Simulation summary

At the LDA level, La2AlGaO6 (R-3, rhombohedral) (remark: doubtful: it includes the strain energy of another functional's geometry) shows an E_mix (ref. LaGaO3 and LaAlO3, both R-3c) of 3.680 meV/atom.